Calculated properties

Crystal & Symmetry & Case & Method & Result \\
\hline
orthorhombic BiBa$_4$AsO$_8$ & Cmmm & +1.5% uniaxial strain along [100] & r²SCAN & strain energy E$_s$ 1.491 meV atom⁻¹; applied uniaxial stress (σ > 0 for tension) 1.893 GPa \\
CdHgZn2S4 & Cm & -1.5% uniaxial strain along [010] & r²SCAN & strain energy E$_s$ 1.050 meV atom⁻¹; applied uniaxial stress (σ > 0 for tension) -1.000 GPa \\
rhombohedral Al$_2$In$_3$P$_2$Sb$_3$ & R3m & +3% uniaxial strain along [1-100], other dimensions held & PET-OMat-S (machine-learned potential) & strain energy E$_s$ 5.669 meV atom⁻¹; applied uniaxial stress (σ > 0 for tension) 2.007 GPa \\
hexagonal NaBC & P6$_3$/mmc & -3% biaxial strain in the (0001) plane & PET-OMat-S (machine-learned potential) & strain energy E$_s$ 31.86 meV atom⁻¹; mean in-plane normal stress in the tension-positive convention -18.77 GPa \\
monoclinic InAgAu$_4$ & C2/m & +1.6% uniaxial strain along [001] & PET-OMAD-S (machine-learned potential) & strain energy E$_s$ 0.849 meV atom⁻¹; applied uniaxial stress (σ > 0 for tension) 0.947 GPa \\
chalcopyrite CuAlS2 & I-42d & +1% uniaxial strain along [001] & r²SCAN & strain energy E$_s$ 0.381 meV atom⁻¹; applied uniaxial stress (σ > 0 for tension) 0.672 GPa \\
rhombohedral AlGaB$_2$N$_4$ & R3m & +1% biaxial strain in the (0001) plane, other dimensions held & r²SCAN & strain energy E$_s$ 2.812 meV atom⁻¹; mean in-plane normal stress in the tension-positive convention 5.812 GPa \\
trigonal Zn$_3$MgSe$_2$Te$_2$ & P3m1 & -1.2% biaxial strain in the (0001) plane & r²SCAN+D3(BJ) & strain energy E$_s$ 2.470 meV atom⁻¹; mean in-plane normal stress in the tension-positive convention -1.283 GPa \\